Simulation summary

formula  system  functional  remark  energy of the heaped or upright form less the flat-lying form [eV]
a 5-atom Al cluster on hydroxylated α-Al2O3(0001), with 15.3 bridging OH per nm²  unreacted with the surface  r2SCAN+rVV10  this method missed its lab check; may include a change of the surface itself; rests on an intact structure that is metastable against reacting with the surface  -1.29
supported Fe_6 cluster on a single layer of MoS2  unreacted with the surface  rev-vdW-DF2  the same calculation in r2SCAN+rVV10 missed its lab check; its magnetic state differs between methods; the flat form isn't level  -1.89
4-atom Mo cluster on the bare TiN(100) surface  unreacted with the surface  RPBE  the same calculation in r2SCAN+rVV10 missed its lab check  1.89